## low-density non-crystalline InGaZnO$_{4}$ (mass density 5.53 g/cm³), nearest metal to an H on metal at an O vacancy holding one H (charge -1; with two electrons trapped on metals)
r2SCAN ΔSCF results
remark: not checked against measurements; a learned potential made the glass; some sites may ionize in a larger cell; most sites include a lasting rearrangement of the glass; most sites are probably less stable than at charge +1
1σ of the Zn 2p CLS (N = 5 sites with Zn as that atom): 0.21 eV

## Σ51 (551)[1-10] symmetric tilt grain boundary in diamond-cubic Si
DFT-r2SCAN results
remark: from thin grains and few k-points, so it can be tenths of an eV off
calculated energy gap E$_{g}$: 0.67 eV

## α-cristobalite SiO2(101) with 4.9 single silanols per nm², Si atom (in C4H15HfN2O3Si; bonded to H, O and 2 N) of the adsorbed product of the step Hf-O-H* + SiH(NMe2)3 → Hf-O-SiH(NMe2)2* + HNMe2 (earlier: HfCl4 binds at O-H and loses Cl as HCl, then H2O replaces the grafted group's Cl with OH, releasing HCl (three times)), coverage 0.61 per nm²
HSE06 ΔSCF on r2SCAN+rVV10 geometries results
remark: its lab check passed, but had no case like this; the product may have lower forms
Si 2p3/2 XPS binding energy referred to the vacuum level of the surface before adsorption and calibrated to a single measured peak: 107.22 eV
Si 2p3/2 binding energy shift relative to the substrate peak: -1.47 eV

## CNH* → NH* + C* step on the Al-terminated (001) facet of θ-CuAl$_{2}$
r2SCAN+rVV10//rev-vdW-DF2 results
remark: the same calculation in rev-vdW-DF2 missed its lab check
barrier height from the adsorbed reactant to the transition state: 1.04 eV

## gaseous Ta(NEt2)2, name: bis(diethylamido)tantalum
r2SCAN-D4//ωB97X-D3(BJ) results
remark: not checked against measurements; a ground state's spin is unsure
adiabatic ionization energy (AIE) including structural rearrangement of the cation: 5.40 eV
adiabatic electron affinity: 0.04 eV
vertical detachment energy (VDE) of the anion: 0.15 eV

## clean Ru(0001), O atom (in C2H3O; bonded to C, and to Ru of the surface) of reacted MeCHO (split into C2H3O (on Ru) and H (on Ru)), coverage 0.99 × 10¹⁴ cm⁻²
r2SCAN ΔSCF on r2SCAN+rVV10 geometries results
remark: not checked against measurements; other products may be lower
core-level O 1s binding-energy shift (relative to O bonded to C in gaseous MeCHO, after adding the adsorbate-free surface's work function): -2.53 eV
initial-state part of the O 1s shift (relative to O bonded to C in gaseous MeCHO, after adding the adsorbate-free surface's work function): 1.75 eV
final-state (screening) part of the O 1s shift (relative to O bonded to C in gaseous MeCHO, after adding the adsorbate-free surface's work function): -4.28 eV

## amorphous In-Ga-Zn-O (In:Ga:Zn = 5:1:6), O atom (neighbours Zn at 1.99 Å (which has 4 O), In at 2.12 Å (5 O), In at 2.16 Å (5 O)), quenched structure 2, no defects
r2SCAN ΔSCF results
remark: not checked against measurements; a learned potential made the glass
ΔE$_{B}$(O 1s) with respect to the pristine-film O average: -0.50 eV

## short-circuited Hf(0001)/wurtzite AlN(0001)/Hf(0001) capacitor, 8 cation planes thick, hcp Hf strained to fit the film, single domain
RPBE on r2SCAN+rVV10 geometries results
remark: the same calculation in HSE06 missed its lab check; an interface reacted
electron SBH at the interface on the tail side of the polarization vector: 2.04 eV
Schottky barrier for electrons Φ$_{Bn}$ (P toward the contact): 2.43 eV
φ$_{Bp}$ at the interface where P points from the electrode into the film: 2.32 eV
p-type SBH (polarization into the interface): 1.92 eV